{"compound": "gaseous BH(iPr)", "system": "name: hydrido(isopropyl)boron", "method": "ωB97M-V//ωB97X-D3(BJ)", "remark": "not checked against measurements", "adiabatic ionisation energy to the rearranged cation [eV]": 6.47}